[r2SCAN+U] K2FeCl5·H2O in Pnma, #62: net spin moment = 0.00 Bohr magnetons per atom
[r2SCAN+rVV10] barium actinium uranium arsenide Ba3Ac2UAs6 in C2/m, #12: DOS effective mass md* of the conduction band = 14 mₑ, 300 K effective density of conduction-band states NC = 1.4e+21 cm⁻³, splitting between the lowest and second-lowest conduction bands = 0.13 eV, hole effective mass = 1.6 mₑ, hole DOS mass mdh = 4.3 mₑ, valence band effective density of states Nv at 300 K = 2.3e+20 cm⁻³
[r2SCAN+rVV10] rubidium copper phosphide Rb3Cu3P2 in R-3m, #166: V/N = 24.9 Å^3/atom
[r2SCAN shifted to the HSE06 gap] sodium manganese chromium sulfide Na3Mn2CrS6 in C2/m, #12: n at 589 nm along the indicatrix axis 17° from the crystallographic c axis = 2.47, refractive index for 589 nm light polarised at an angle of 40° to the a-axis = 3.02, refractive index at 589 nm in a direction 16° from the b axis = 3.75
[r²SCAN] Fe-Rh compound Fe4Rh3 in I4/mmm, #139: reflectance (λ = 450 nm) = 58 %, reflectance (λ = 550 nm) = 59 %, reflectance (λ = 633 nm) = 62 %, reflectance (λ = 650 nm) = 63 %
[r²SCAN] La-Ru-Pd-Ga compound LaRuPd2Ga4 in R-3m, #166: NN Pd–Ga separation = 2.58 Å, NN Ru–Ga separation = 2.59 Å, NN La–Ga separation = 3.14 Å
[r2SCAN+rVV10] Ca-Mg-Bi compound CaMgBi in I4/mmm, #139: computed band gap with SOC = 0.00 eV
[r²SCAN] ordered Ge0.4375Si0.5625 in P1, #1: elastic shear modulus = 63.7 GPa, tensile modulus = 153 GPa, Poisson's ratio ν = 0.20, volumetric mass density = 3.73 g/cm³, hydrostatic bulk modulus = 86.0 GPa, universal elastic anisotropy index = 0.26
[HSE06] MgVF4 in Cmmm: computed Eg^dir = 4.05 eV
[r²SCAN] MnGeO in P1: logarithmic volume derivative of the magnetic moment = 0.35, hydrostatic bulk modulus = 59.1 GPa
[r²SCAN] Cu-Sn compound Cu3Sn in R-3m, #166: real part of the relative permittivity at 633 nm = -20, imaginary relative permittivity (2nk) at 633 nm = 28
[r²SCAN] ZrNi9Sb2 in P4/mmm: abs. cross section per particle volume (small sphere in water, 400–700 nm) = 15 μm²/μm³, abs. cross section per particle volume (small sphere in water, 700–1350 nm) = 3.3 μm²/μm³
[r²SCAN] strontium germanide Sr3Ge5 in P-62m, #189: unscreened Drude plasma energy = 2.64 eV, minimum unscreened ħω_p over polarizations = 2.46 eV, lowest plasmon energy = 13.07 eV, interband transition threshold = 0.39 eV, solar absorptance αs (opaque) = 56 %, T_vis of a 10 nm film = 26 %
[r²SCAN] calcium platinum arsenide CaPt2As2 in P4/nmm, #129: energy width ΔE of the hyperbolic window = 0.00 eV, avg. Im ε_inter for λ from 800 to 2500 nm = 33
[r²SCAN] titanium zinc nitride Ti3Zn2N in P4132, #213: density of states at the Fermi level = 0.74 per eV per atom
[r2SCAN+rVV10] HI8 in P-1: n(H 1s) per atom summed over filled states = 0.7, occupied H 1s band center relative to the Fermi level = -5.84 eV, n(I 5p) per atom summed over filled states = 5.0, occupied I 5p band center relative to the Fermi level = -2.26 eV
[r²SCAN] BaTiO3 in C2221: conduction-band effective mass = 0.93 mₑ [lab value: BaTiO3 (P4mm): electron mass = 6.5 m_e (n-type)]
[r²SCAN] Ca-Ni-Ag compound CaNiAg in Imma, #74: electric field gradient (EFG) Vzz at calcium nuclei = -0.18 ×10²¹ V/m², asymmetry parameter of the electric field gradient at Ca = 0.97, Ca quadrupolar coupling constant CQ (absolute value) = 0.178 MHz, highest nuclear quadrupole resonance frequency of calcium = 0.034 MHz, electric field gradient (EFG) Vzz at nickel nuclei = -2.46 ×10²¹ V/m², asymmetry parameter of the electric field gradient at Ni = 0.61
[r2SCAN+rVV10] C8H13ClN4O3 in C2: Pugh's ratio B/G = 2.22, longitudinal sound velocity vL = 4.92 km/s, speed of sound (transverse waves) = 2.61 km/s, average elastic wave velocity vm = 2.92 km/s, ΘD = 419 K, minimum lattice thermal conductivity κ_min = 1.3 W m-1 K-1
[r²SCAN] Fe-Cu-Zn compound FeCu6Zn12 in R-3, #148: average QTAIM atomic volume of Fe = 11.4 Å^3, average QTAIM atomic volume of Cu = 12.9 Å^3, average QTAIM atomic volume of Zn = 13.5 Å^3
[r²SCAN] YMg3Zn4 in P4/mmm: electric field gradient (EFG) Vzz at yttrium nuclei = -1.86 ×10²¹ V/m², asymmetry parameter of the electric field gradient at Y = 0.00, electric field gradient (EFG) Vzz at zinc nuclei = 1.09 ×10²¹ V/m², asymmetry parameter of the electric field gradient at Zn = 0.06, Zn quadrupolar coupling constant CQ (absolute value) = 3.23 MHz, highest nuclear quadrupole resonance frequency of zinc = 0.967 MHz
[HSE06] GaCuTeS in I212121, #24: computed Eg^dir = 1.32 eV, computed band gap with SOC = 1.18 eV, computed smallest direct gap including spin–orbit coupling (SOC) = 1.18 eV
[r2SCAN+rVV10] cesium aluminum sulfide Cs4Al2S5 in P-1, #2: average partial charge on cesium by Bader partitioning = 0.80 e, average partial charge on aluminum by Bader partitioning = 2.34 e, average partial charge on sulfur by Bader partitioning = -1.58 e
[r2SCAN+U+rVV10] NiPt(NH3)4(C2O4)2·4H2O in I222, #23: n(Pt 5d) per atom summed over filled states = 8.6, centroid of the occupied Pt 5d PDOS (E_VBM = 0) = -0.89 eV, n(C 2p) per atom summed over filled states = 1.9, centroid of the occupied C 2p PDOS (E_VBM = 0) = -6.80 eV, n(O 2p) per atom summed over filled states = 4.8, centroid of the occupied O 2p PDOS (E_VBM = 0) = -4.06 eV
[r²SCAN] Ca-La-Rh-Pt compound Ca2La2RhPt2 in C2/m, #12: unscreened Drude plasma energy = 3.18 eV, minimum unscreened ħω_p over polarizations = 2.96 eV, lowest plasmon energy = 10.41 eV, solar absorptance αs (opaque) = 48 %, T_vis of a 10 nm film = 32 %, energy width ΔE of the hyperbolic window = 0.00 eV
[r²SCAN] CuCrHfS4 in P21/m: ρλ along the worst axis = 609 ×10⁻¹⁶ Ω m², transport spin polarization Pt = 13 %
[r²SCAN] strontium copper beryllium fluoride SrCuBe2F8 in C2/m, #12: E_hull = 44 meV atom⁻¹, cohesive energy Ec = 4.95 eV per atom, volumetric mass density = 3.57 g/cm³
[r²SCAN] WNiRh in Imm2: reflectance dip wavelength = 420 nm, dip reflectivity R_dip = 59 %
[r2SCAN+rVV10] C15H9ClO in P21, #4: elastic tensor component C46 = 3.6 GPa
[r²SCAN] rubidium chromium uranium oxide Rb2Cr2UO10 in P-1, #2: elastic tensor component C44 = 13.5 GPa, elastic tensor component C55 = 7.6 GPa, elastic tensor component C66 = 11.8 GPa, elastic tensor component C14 = -0.2 GPa, elastic tensor component C15 = -0.4 GPa, elastic tensor component C16 = -5.0 GPa
[r²SCAN] Zr-Ta-W compound ZrTa2W in P4/mmm, #123: Ta quadrupolar coupling constant CQ (absolute value) = 553 MHz, highest nuclear quadrupole resonance frequency of tantalum = 118 MHz, electric field gradient (EFG) Vzz at tungsten nuclei = 3.66 ×10²¹ V/m², asymmetry parameter of the electric field gradient at W = 0.00
[r²SCAN] zirconium titanium selenide ZrTiSe in P4/nmm, #129: avg. Im ε_inter for λ from 800 to 2500 nm = 22